DFT results

- RbLaF4 (P4/mmm): r²SCAN shifted to the HSE06 gap refractive index at 589 nm (across c) 1.49, refractive index at 589 nm (along c) 1.48
- Sr2CuUO6 (C2/m): r²SCAN shifted to the HSE06 gap refractive index at 589 nm (perpendicular to the bc plane) 2.06, refractive index at 589 nm (along b) 2.17, refractive index at 589 nm (along c) 2.20
- Rb4BeO3 (P-1): r²SCAN shifted to the HSE06 gap refractive index at 589 nm (at 53° from b) 1.73, refractive index at 589 nm (at 12° from c) 1.74, refractive index at 589 nm (at 28° from a) 1.77
- Ga11O15N (P1): r²SCAN shifted to the HSE06 gap refractive index at 589 nm (at 37° from a) 1.93, refractive index at 589 nm (at 49° from c) 1.95, refractive index at 589 nm (at 33° from b) 1.96
- bismuth(III) oxide (Pbcn): r²SCAN shifted to the HSE06 gap + spin-orbit coupling refractive index at 589 nm (along a) 2.38, refractive index at 589 nm (along b) 2.61, refractive index at 589 nm (along c) 2.61; vs experiment: Bi2O3 (α (bismite), P21/c): refractive index = 2.42 (at 589 nm)
- ordered Mg0.8Cd0.2S (P3m1): r²SCAN shifted to the HSE06 gap refractive index at 589 nm (across c) 2.08, refractive index at 589 nm (along c) 2.10
- chlorine monofluoride (P2_1/c): r²SCAN+rVV10 shifted to the HSE06 gap refractive index at 589 nm (along c) 1.49, refractive index at 589 nm (along b) 2.00, refractive index at 589 nm (perpendicular to the bc plane) 2.13
- CaLaAsS (R3m): r²SCAN+rVV10 shifted to the HSE06 gap refractive index at 589 nm (across c) 3.29, refractive index at 589 nm (along c) 3.38
- Zn2CoO4 (P4_122): r²SCAN+U shifted to the HSE06 gap refractive index at 589 nm (across c) 2.93, refractive index at 589 nm (along c) 2.72
- C4H11N2O6P (P2_1): r²SCAN+rVV10 shifted to the HSE06 gap refractive index at 589 nm (perpendicular to the bc plane) 1.54, refractive index at 589 nm (along b) 1.58, refractive index at 589 nm (along c) 1.59
- Ca(XeF2)4(AsF6)2 (P21): r²SCAN+rVV10 shifted to the HSE06 gap refractive index at 589 nm (at 20° from c) 1.54, refractive index at 589 nm (along b) 1.56, refractive index at 589 nm (at 41° from a) 1.61
- MnPtI6 (P-31m): r²SCAN+U+rVV10 shifted to the HSE06 gap refractive index at 589 nm (across c) 3.17, refractive index at 589 nm (along c) 2.96